Calculated properties

Within DFT (r2SCAN), KAgBi2S4 [Cmc21] is found to have a net magnetic moment μ of 0.0 μ_B/atom.
Within DFT (r2SCAN), MoO2F2 [Cc] is found to have a net magnetic moment μ of 0.0 μ_B/atom.
ZnPt₅Mg₄Ge₅ [Pnma, orthorhombic] was studied in DFT (r2SCAN), where its net magnetic moment μ equals 0.0 μ_B/atom.
NaCuHfSe3 [Cmcm] was studied in hybrid DFT (HSE06), where its net magnetic moment μ equals 0.0 μ_B/atom.